tetragonal Y₅Ru₂Sb [I4/mcm, #140] was studied in DFT (r2SCAN), where its shear modulus equals 25 GPa and its Young's modulus equals 66 GPa. Within r2SCAN+rVV10, rhombohedral HgHfN₂ [R3̄m, #166] is found to have a shear modulus of 48 GPa and a Young's modulus of 133 GPa. monoclinic K₂CdO₂ [P2₁/c, #14] was studied in DFT (r2SCAN), where its shear modulus equals 17 GPa and its Young's modulus equals 45 GPa. orthorhombic Sn(OH)F [P2₁2₁2₁, #19] was studied in r2SCAN+rVV10, where its shear modulus equals 8 GPa and its Young's modulus equals 21 GPa. triclinic Cs₂Y₆Ge₅Se₇ [P1, #1] was studied in DFT (r2SCAN), where its shear modulus equals 19 GPa and its Young's modulus equals 49 GPa. hexagonal Rb₂PaTaO₆ [P6₃/mmc, #194] was studied in DFT (r2SCAN), where its shear modulus equals 36 GPa and its Young's modulus equals 100 GPa. YFe2O5 [P-1] was studied in r2SCAN+U, where its shear modulus equals 46 GPa and its Young's modulus equals 125 GPa. Within DFT (r2SCAN), ThCoGeN [P4/nmm] is found to have a shear modulus of 50 GPa and a Young's modulus of 129 GPa. Within DFT (r2SCAN), monoclinic BaSrTaNbO₇ [Cm, #8] is found to have a shear modulus of 68 GPa and a Young's modulus of 173 GPa. beta-PbO [Pbcm] was studied in DFT (r2SCAN), where its shear modulus equals 11 GPa and its Young's modulus equals 28 GPa. Within DFT (PBEsol), Y3Ge2 [R-3] is found to have a shear modulus of 39 GPa and a Young's modulus of 98 GPa. monoclinic NaTh₂(AsO₄)₃ [Cc, #9] was studied in DFT (r2SCAN), where its shear modulus equals 42 GPa and its Young's modulus equals 105 GPa. Within DFT (r2SCAN), orthorhombic KSrRh₄As₄ [Cmmm, #65] is found to have a shear modulus of 35 GPa and a Young's modulus of 90 GPa. monoclinic Li₂PbW₃O₁₂ [C2/c, #15] was studied in r2SCAN+U, where its shear modulus equals 34 GPa and its Young's modulus equals 86 GPa. hexagonal HfTe₂ (hafnium ditelluride) [P6₃mc, #186] was studied in r2SCAN+D4, where its shear modulus equals 15 GPa and its Young's modulus equals 37 GPa. cubic Lu₃InO₆ [Ia3̄, #206] was studied in DFT (r2SCAN), where its shear modulus equals 67 GPa and its Young's modulus equals 178 GPa.